Computed values

Q: What does DFT (PBEsol) give for the band of the O-H stretch of OH bonded to Sn (one mode per cell) at the reacting site after the step Sn-O-H* + HfCl4 → Sn-O-HfCl3* + HCl (earlier: SnCl4 binds at O-H and loses Cl as HCl, then H2O replaces the grafted group's Cl with OH, releasing HCl (three times)) on hydroxylated α-cristobalite SiO$_2$(101) (single silanols, 4.9 OH/nm²) (1.6 nm² cell) (remark: not checked against measurements; the product may have lower forms)?
A: The IR intensity per cell from the dynamic dipole normal to the surface is 13 km/mol.